Computed values

[PET-OMAD-S (machine-learned potential)] ZrTaNbSi6 (P2) (remark: without LO-TO splitting): highest phonon wavenumber at q = 0 (without LO–TO splitting) = 374 cm-1